* La3Au9Ga2 (space group Immm): DFT (r2SCAN) reflectance at 450 nm 50 %, reflectance at 550 nm 57 %, reflectance at 633 nm 65 %, reflectance at 650 nm 66 %
* SmPdIn (space group P-62m): DFT (r2SCAN) reflectance at 450 nm 47 %, reflectance at 550 nm 51 %, reflectance at 633 nm 50 %, reflectance at 650 nm 51 %
* Mg4RhPdGe2 (space group P-6m2): DFT (r2SCAN) reflectance at 450 nm 47 %, reflectance at 550 nm 54 %, reflectance at 633 nm 56 %, reflectance at 650 nm 56 %
* BaZn3Ga4 (space group P4/mmm): DFT (r2SCAN) reflectance at 450 nm 64 %, reflectance at 550 nm 62 %, reflectance at 633 nm 61 %, reflectance at 650 nm 62 %
* Rh2IrAl (space group I4/mmm): DFT (r2SCAN) reflectance at 450 nm 60 %, reflectance at 550 nm 64 %, reflectance at 633 nm 65 %, reflectance at 650 nm 65 %
* Sn3AsP2 (space group I4/mmm): DFT (r2SCAN) reflectance at 450 nm 71 %, reflectance at 550 nm 70 %, reflectance at 633 nm 64 %, reflectance at 650 nm 63 %
* Ga4Ir5La2 (space group Fmmm): DFT (r2SCAN) reflectance at 450 nm 52 %, reflectance at 550 nm 51 %, reflectance at 633 nm 53 %, reflectance at 650 nm 54 %
* Co5PdS8 (space group F-43m): DFT (r2SCAN) reflectance at 450 nm 41 %, reflectance at 550 nm 44 %, reflectance at 633 nm 44 %, reflectance at 650 nm 44 %
* CsCl-type GaRu: DFT (r2SCAN) reflectance at 450 nm 45 %, reflectance at 550 nm 31 %, reflectance at 633 nm 27 %, reflectance at 650 nm 35 %
* CuPSe (space group Pnma): DFT (r2SCAN) reflectance at 450 nm 38 %, reflectance at 550 nm 37 %, reflectance at 633 nm 33 %, reflectance at 650 nm 33 %
* Cu3S3SeSn (space group Cm): DFT (r2SCAN) reflectance at 450 nm 22 %, reflectance at 550 nm 22 %, reflectance at 633 nm 23 %, reflectance at 650 nm 23 %
* AlCLa3 (space group Pm-3m): DFT (r2SCAN) reflectance at 450 nm 47 %, reflectance at 550 nm 50 %, reflectance at 633 nm 57 %, reflectance at 650 nm 58 %